r2SCAN predicts that Pd12Bi3Sb (space group P4/mmm, No. 123) has an electron occupation of the 5s subshell per antimony atom of 1.6, an occupied Sb 5s band center relative to the Fermi level of -10.17 eV, an electron occupation of the 5p subshell per antimony atom of 3.1 and an occupied Sb 5p band center relative to the Fermi level of -5.02 eV.
r²SCAN+rVV10 predicts that C13H6O4S5 (space group Cm, No. 8) has an electron occupation of the 2p subshell per carbon atom of 2.6, an occupied C 2p band centre relative to the VBM of -5.67 eV, an electron occupation of the 1s subshell per hydrogen atom of 0.7, an occupied H 1s band centre relative to the VBM of -7.18 eV, an electron occupation of the 2p subshell per oxygen atom of 4.3 and an occupied O 2p band centre relative to the VBM of -5.26 eV.
r2SCAN predicts that LiEuBO3 (space group C2/m, No. 12) has an electron occupation of the 2p subshell per oxygen atom of 4.9 and an occupied O 2p band center relative to the Fermi level of -6.91 eV.
r2SCAN gives BaGa2Si2O8 (space group C2/c, No. 15) an electron occupation of the 5p subshell per barium atom of 5.9, an occupied Ba 5p band centre relative to the VBM of -10.06 eV, an electron occupation of the 4s subshell per gallium atom of 0.5, an occupied Ga 4s band centre relative to the VBM of -6.05 eV, an electron occupation of the 4p subshell per gallium atom of 0.8 and an occupied Ga 4p band centre relative to the VBM of -3.44 eV.
r²SCAN+rVV10 predicts that Cs2HgTeBr6 (space group Fm-3m, No. 225) has an electron occupation of the 5p subshell per cesium atom of 6.0, an occupied Cs 5p band center relative to the Fermi level of -9.30 eV, an electron occupation of the 5d subshell per mercury atom of 10, an occupied Hg 5d band center relative to the Fermi level of -6.97 eV, an electron occupation of the 5s subshell per tellurium atom of 2.0 and an occupied Te 5s band center relative to the Fermi level of -12.41 eV.
r2SCAN gives Ba5Mg18Si13 (space group P-62m, No. 189) an electron occupation of the 5p subshell per barium atom of 6.0, an occupied Ba 5p band center relative to the Fermi level of -13.93 eV, an electron occupation of the 3p subshell per silicon atom of 4.3 and an occupied Si 3p band center relative to the Fermi level of -2.53 eV.
r²SCAN+rVV10 predicts that K2SrThSe4 (space group P2/m, No. 10) has an electron occupation of the 3p subshell per potassium atom of 6.0, an occupied K 3p band centre relative to the VBM of -12.93 eV, an electron occupation of the 6d subshell per thorium atom of 2.3, an electron occupation of the 5f subshell per thorium atom of 0.6, an occupied Th 5f band centre relative to the VBM of -0.83 eV and an electron occupation of the 4p subshell per selenium atom of 5.0.
r2SCAN predicts that Y2ScMg3 (space group P4/mmm, No. 123) has an electron occupation of the 4d subshell per yttrium atom of 2.5, an occupied Y 4d band center relative to the Fermi level of -1.10 eV, an electron occupation of the 3d subshell per scandium atom of 2.0 and an occupied Sc 3d band center relative to the Fermi level of -0.88 eV.
r²SCAN+rVV10 predicts that Pb6Bi2Po2S7 (space group R-3m, No. 166) has an electron occupation of the 6s subshell per lead atom of 1.9, an occupied Pb 6s band centre relative to the VBM of -7.38 eV, an electron occupation of the 6p subshell per lead atom of 1.5, an electron occupation of the 6s subshell per bismuth atom of 2.0, an occupied Bi 6s band centre relative to the VBM of -10.57 eV and an electron occupation of the 6p subshell per bismuth atom of 2.5.
r2SCAN gives Yb5Au3 (space group I4/mcm, No. 140) an electron occupation of the 5d subshell per ytterbium atom of 1.7, an occupied Yb 5d band center relative to the Fermi level of -2.58 eV, an electron occupation of the 4f subshell per ytterbium atom of 13.8, an occupied Yb 4f band center relative to the Fermi level of -0.34 eV, an electron occupation of the 5d subshell per gold atom of 9.6 and an occupied Au 5d band center relative to the Fermi level of -5.09 eV.
r2SCAN predicts that Y2ScZnC (space group P4/mmm, No. 123) has an electron occupation of the 4d subshell per yttrium atom of 2.1, an occupied Y 4d band center relative to the Fermi level of -1.49 eV, an electron occupation of the 3d subshell per scandium atom of 1.7, an occupied Sc 3d band center relative to the Fermi level of -1.38 eV, an electron occupation of the 3d subshell per zinc atom of 10 and an occupied Zn 3d band center relative to the Fermi level of -6.49 eV.
r2SCAN predicts that K3SbO3 (space group P2_13, No. 198) has an electron occupation of the 3p subshell per potassium atom of 6.0, an occupied K 3p band centre relative to the VBM of -12.64 eV, an electron occupation of the 5s subshell per antimony atom of 1.2, an occupied Sb 5s band centre relative to the VBM of -6.18 eV, an electron occupation of the 5p subshell per antimony atom of 1.8 and an occupied Sb 5p band centre relative to the VBM of -2.63 eV.